| Formula | System | Theory | Remark | Thermodynamic threshold energy at 0 K [eV] |
|---|---|---|---|---|
| gas-phase negative ion formation via e⁻ + RuF(CO)2 → Ru(CO)2⁻ + F | - | PBE0-D3(BJ)//ωB97X-D3(BJ) | not checked against measurements | 3.41 |
| the gas-phase ion-pair formation e⁻ + AlMe(OH) → AlMe⁺ + OH⁻ + e⁻ | - | r2SCAN-D4//ωB97X-D3(BJ) | not checked against measurements | 10.13 |
| electron-impact ion-pair formation from gas-phase CrOBr3 giving CrBr3⁺ and O⁻ | - | r2SCAN-D4//ωB97X-D3(BJ) | not checked against measurements; a ground state's spin is unsure | 12.53 |
| fragmentation of gaseous MoF2(OH) into MoF2 and OH⁻ upon electron capture | - | B2GP-PLYP-D3(BJ)//ωB97X-D3(BJ) | not checked against measurements | 2.72 |
| the gas-phase dissociative ionization e⁻ + SiMeF3 → SiMeF2 + F⁺ + 2 e⁻ | - | CCSD(T)//ωB97X-D3(BJ) | not checked against measurements | 24.44 |
| gas-phase ion-pair formation e⁻ + MoOCl(NMe2) → MoOCl⁻ + NMe2⁺ + e⁻ | - | r2SCAN-D4//ωB97X-D3(BJ) | not checked against measurements; a ground state's spin is unsure; the ion is taken intact, though it has a lower isomer | 10.60 |
| dissociative electron ionisation of an isolated BiH molecule (products: Bi, H⁺, 2 e⁻) | - | B2GP-PLYP-D3(BJ)//ωB97X-D3(BJ) | not checked against measurements | 15.70 |
| gas-phase ion-pair formation e⁻ + SiH(NHtBu) → SiH⁻ + NHtBu⁺ (rearranged) + e⁻ | - | CCSD(T)//ωB97X-D3(BJ) | not checked against measurements | 8.14 |
| gas-phase dissociative electron attachment e⁻ + Ru(C2Me2)(CO)3 → Ru(CO)3⁻ + MeC≡CMe | C2Me2: 2-butyne | r2SCAN-D4//ωB97X-D3(BJ) | not checked against measurements | 0.06 |
| gas-phase ion-pair formation e⁻ + Ta(O)H(OiPr)2 → TaO(OiPr)2⁺ + H⁻ + e⁻ | - | ωB97M-V//ωB97X-D3(BJ) | not checked against measurements | 9.78 |
| gas-phase ion-pair formation e⁻ + ZnCl(OPh) → ZnCl⁻ + OPh⁺ + e⁻ | - | B2GP-PLYP-D3(BJ)//ωB97X-D3(BJ) | not checked against measurements | 9.38 |
| gas-phase negative ion formation via e⁻ + ZnH(NiPr2) → Zn(NiPr2)⁻ + H | - | B2GP-PLYP-D3(BJ)//ωB97X-D3(BJ) | not checked against measurements | 2.18 |
| loss of Cl⁻ from BCl3(AsH3) on gas-phase electron attachment to leave neutral BCl2(AsH3) | - | B2GP-PLYP-D3(BJ)//ωB97X-D3(BJ) | not checked against measurements | 1.07 |
| gas-phase dissociative electron attachment e⁻ + GeMeF → GeMe + F⁻ | - | CCSD(T)//ωB97X-D3(BJ) | not checked against measurements | 2.12 |
| the gas-phase dissociative electron attachment e⁻ + TeCl → Te + Cl⁻ | - | CCSD(T)//ωB97X-D3(BJ) | not checked against measurements | -0.96 |
| gas-phase dissociative electron attachment e⁻ + GeMe2(SiH3) → GeMe2⁻ + SiH3 | - | ωB97M-V//ωB97X-D3(BJ) | not checked against measurements | 1.41 |